Q: What does HSE06 give for three-coordinated O vacancy next to the Mg dopant in HfO₂ (Δμ(O) = −2 eV)?
A: The first-electron thermal trap depth below the CBM is 1.30 eV, the effective correlation energy U is 0.684 eV and the binding energy is 1.83 eV.

Task: estimate the HSE06 result for complex of a 4-fold coordinated vacancy with neighboring Zr and Sc atoms in Y₂O₃ for Δμ(O) = −4 eV.
Answer: first-electron thermal trap depth below the CBM 2.76 eV, lattice relaxation energy for the first electron 0.994 eV, effective correlation energy U 0.868 eV and binding energy -0.145 eV